Simulation summary

When Tl3AsS3 in R3m (under biaxial strain of +1.6% in the (0001) plane, other dimensions fixed) is calculated with GW (G0W0 from PBE), the calculated E_g^dir is 1.463 eV. When the Cr-Co compound Cr5Co in Cmmm is calculated with DFT (LDA), the formation energy from the elements is 0.08 eV per atom. When SrCa2CuSi2O8 in P-3m1 is calculated with DFT (r2SCAN), the R(589 nm) is 9.857 %, the index of refraction n for 589 nm light is 1.906, the imaginary part of the refractive index at 589 nm is 0.111, the index of refraction n for 193 nm light is 2.237 and the imaginary part of the refractive index at 193 nm is 0.122. When the Hf-Fe-Pt-Ni compound HfFe3PtNi in Pmm2 (P = 2.5 GPa) is calculated with hybrid DFT (HSE06) (remark: doubtful), the cell volume per atom is 14.4 Å³ per atom. When Ti3TaZn2C2 in P3m1 is calculated with HISS+SOC, the cell volume per atom is 13.7 Å³ per atom. We ran DFT (r2SCAN) on the Mo-Cr-Fe compound Mo2Cr3Fe in R-3m (lattice parameters set to Nb2Cr3Fe values) and found that its net magnetization is 0.55 μB/atom. When Ti6C3N2 in C2/m is calculated with SevenNet-l3i5 (machine-learned potential), the bulk modulus B_0 is 220 GPa. When CdBAsO5 in P3121 is calculated with vdW-DF-C09 (remark: doubtful), the harmonic mean of the directional hole effective masses is 1.536 m_e.